DFT results

O vacancy with added 2 H near the interface of amorphous Al2O3 on ZnO(11-20), 0.5 Å from interface 1 on the ZnO side / r²SCAN (remark: one site in one model; not checked against measurements) / binding energy (positive if bound) relative to 2 separate atoms of interstitial H 5.5 Å into the ZnO (Fermi level at mid-gap of ZnO): 1.97 eV / binding energy (positive if bound) relative to 2 separate atoms of interstitial H 5.5 Å into the ZnO (Fermi level at the CBM of ZnO): 3.04 eV